DFT results

compound; symmetry; functional; formation energy per atom [eV atom⁻¹]
VTcBr₆; P31m, trigonal; r²SCAN+U+rVV10; -0.8